First-principles data

When tetragonal ordered In0.8Al0.2Sb (#82) is calculated with SevenNet-0 (machine-learned potential), the ΔEf is -0.13 eV per atom.